C$_{6}$MoTa$_{5}$ (C2/m), at 10 GPa
functional: PBEsol
lattice constant a: 16.11 Å
lattice constant b: 3.103 Å
lattice constant c: 5.370 Å
density: 14.07 g/cm³
mean distance to the nearest neighbour: 2.187 Å
shortest distance from Mo to its first shell of neighbours: 2.188 Å

ordered In$_{0.5}$Ga$_{0.5}$S, two-dimensional structure, +0.5% biaxial strain in its plane
functional: PBEsol
mean distance to the nearest neighbour: 2.438 Å
height between the outermost atoms: 4.906 Å
shortest distance from Ga to its first shell of neighbours: 2.387 Å
longest distance from Ga to its first shell of neighbours: 2.607 Å

CsRbSnI6 (F-43m)
functional: HSE06
calculated band gap: 0.97 eV

NbO$_{8}$TaTiV (Cm)
functional: HSEsol
calculated band gap: 0.00 eV

BaPbZr2O6 (P4/mmm), +0.5% biaxial strain in the (001) plane
functional: LAK
remark: doubtful
hole mass (harmonic mean over directions): 1.593 m_e

PZO (Amm2), -3% biaxial strain in the (100) plane
functional: r2SCAN
calculated band gap: 3.13 eV

ordered Cd$_{0.75}$Zn$_{0.25}$S (P3m1), -1.2% biaxial strain in the (0001) plane
functional: Stillinger-Weber (force field)
volume: 23.0 Å³/atom

β-silver(I) selenide, +1.5% biaxial strain in the (001) plane, other dimensions held
functional: LDA
remark: doubtful: it relaxed to a cell whose proportions differ from the given one's by over 8%
energy relative to the unstrained cell: 5.210 meV/atom
mean in-plane stress, positive in tension: 2.857 GPa

SrMn2As2 (P-3m1), spins alternating (11-20) planes
functional: PBEsol
remark: doubtful
energy relative to the ferromagnetic start: -148.8 meV per Mn atom

BiInSe3, sheet, -0.8% biaxial strain in its plane
functional: PBE
mean distance to the nearest neighbour: 2.813 Å
height between the outermost atoms: 6.771 Å
shortest distance from In to its first shell of neighbours: 2.694 Å
longest distance from In to its first shell of neighbours: 2.974 Å

MgZnSi2O6 (Cm)
functional: PBEsol
volume: 10.2 Å³/atom

yttrium orthophosphate (I4$_{1}$/amd), on the lattice of ScPO4
functional: PBEsol
static dielectric constant: 7.8
experiment: unstrained YPO4 (xenotime, I41/amd): static permittivity = 8.1 (natural mineral)